{"compound": "gaseous TiHF3⁻", "system": "doublet, anion of: trifluorohydridotitanium", "method": "ωB97X-D3(BJ)", "largest F–Ti–H bond angle [deg]": 113}